First-principles data

NiAu2Sn2 in P-6m2 | PET-OMat-S (machine-learned potential) | G_Hill 18.94 GPa | isotropic Young's modulus in the Voigt–Reuss–Hill (VRH) scheme 53.14 GPa | single-crystal elastic constant C11 115.0 GPa | single-crystal elastic constant C12 78.61 GPa | single-crystal elastic constant C13 72.59 GPa | single-crystal elastic constant C33 145.6 GPa
LuScAl2O6 in R3 | PBEsol | ε_∞ (isotropic average) 4.194 | static refractive index n(0) averaged over directions 2.048 | n_e − n_o -0.056
Ca2BiSbO6 in C2/m | SevenNet-0+D3(BJ) (machine-learned potential) | G_Hill 46.00 GPa | isotropic Young's modulus in the Voigt–Reuss–Hill (VRH) scheme 123.3 GPa | Hill-averaged Poisson ratio 0.340 | polycrystalline longitudinal elastic wave velocity v_l 5.627 km s⁻¹ | speed of sound (shear waves, polycrystal) 2.770 km s⁻¹ | Debye temperature from elastic wave velocities 383.9 K
InGaAlSb3 in Cm | HSE06 | computed electronic band gap 0.70 eV